[PBEsol] ScPt5Pd2 [C2/m], Ni substituting for Pt (next to 8 Pt and 4 Sc), 1 in 20: substitution energy = 0.54 eV
[PBEsol] Al₄CdSb₂As₂Se [Pm]: mean electron effective mass = 0.11 electron masses
[GAM] ramsdellite-type titania, Lu_Ti defect, 1 out of 8: substitution energy = 1.43 eV
[HSE06] ScGe (scandium monogermanide) [Pnma], (001) slab, 8.1 Å thick: density of states within about 0.2 eV of the Fermi level = 0.627 states/eV per atom
[HSE06] In2B2As3Sb [Cm], (010) surface, 3.7 Å film: theoretical smallest direct gap = 1.929 eV
[r2SCAN] Fe₅Ge₃ [Im3̄m]: net magnetic moment = 1.40 μB per atom [expt.: Fe5Ge3 (B8_2, P63/mmc): saturation moment per atom 1 μB (0 K)]
[r2SCAN] Sc2ZrO [Cmmm], (100) surface, 9.5 Å film: density of states within about 0.2 eV of the Fermi level = 0.948 states/eV per atom
[TM] RhIrBaO₆ [P312], Oᵢ⁰ defect, vs. pure elements, 27 atoms/cell (remark: doubtful: it includes the strain energy of another functional's geometry): formation energy = 0.72 eV